LDA run on oxygen-deficient ZrO2 in the antipolar Pbca phase, with 3.12% of oxygen sites empty and no charge compensation, clamped to the polar phase's (111) plane at +2% biaxial strain, in its own lowest orientation, Zr32O62 cell (remark: not checked against measurements) finished: smallest pseudocubic lattice constant = 5.042 Å, intermediate pseudocubic lattice constant = 5.047 Å, max(apc, bpc, cpc) = 5.254 Å